Simulation summary

In the lab, unstrained LiInTe2 (tetragonal, I-42d) shows a band gap of 1.5 eV (direct). MN15-L predicts that chalcopyrite LiInTe2 (I-42d) (+2.4% biaxial strain in the (110) plane, other dimensions held) has a calculated energy gap of 1.7 eV.

HSE06+BSE predicts that ZrSi2O6 (C2/m) has an E_B of the lowest-lying direct exciton of 0.772 eV, an excitation energy of the lowest-lying bright excitonic state of 4.888 eV and a refractive index n at 589 nm with electron-hole interaction of 2.029.

PET-MAD-S 1.6 (machine-learned potential) predicts that AgPtSb (F-43m) (remark: without LO-TO splitting) has a top zone-centre optical mode of 151 cm-1.

PET-OMat-S (machine-learned potential) gives TiTa7 (P4/mmm) a minimum optical phonon frequency ω_min at the Γ point (imaginary modes negative) of 66.29 cm-1.

DD-RSH-CAM predicts that CuNO3 (R-3c) has a calculated energy gap of 3.6 eV.

OFR2 predicts that Ca2Ir2GaSi (P4mm) has a V/N of 20 A^3/atom.

GGA-PBEsol gives KBC (P63/mmc) a formation energy per atom of 0.2 eV/atom.

MS1 gives BaSr3Mg2Sb2As2 (Cm) a formation energy per atom of -1.0 eV/atom.

HSE06 hybrid DFT predicts that Au3Zn (P4/mmm) has a minimum optical phonon frequency ω_min at the Γ point (imaginary modes negative) of 63.16 cm-1.

BLYP predicts that WRuCu2 (Cmcm) (remark: doubtful: it includes the strain energy of another functional's geometry) has a formation energy per atom of 0.2 eV/atom.

SevenNet-0+D3(BJ) (machine-learned potential) gives Sr2Ca2Cd2As2SbP (Cm) a transverse sound velocity v_t of the polycrystalline aggregate of 2.004 km s⁻¹ and a θ_D from elastic constants of 224.1 K.

PET-OMat-S (machine-learned potential) gives ordered Mg0.75Cd0.25Te (P-43m) a directionally averaged lattice thermal conductivity κ_L at 300 K of 6.226 W/m-K and an isotopically pure lattice thermal conductivity κ_pure at 300 K, averaged over x, y and z of 6.380 W/m-K.

r2SCAN meta-GGA predicts that Ti2Ru3Ga (P4/mmm) has a formation energy per atom of -0.7 eV/atom.

TM gives In2Al2P3As (R3m) a formation energy per atom of -0.3 eV/atom.

PET-OMat-S (machine-learned potential) predicts that NbV3Ni2 (Fmm2) (remark: without LO-TO splitting) has a top zone-centre optical mode of 368 cm-1.

N12 predicts that BaHBrCl (Pm) has a maximum phonon frequency at Γ (simulation cell) of 4420 cm-1 and a ΔE_mix vs. P2/m BaHBr2 and P2/m BaHCl2 of 11.74 meV atom⁻¹.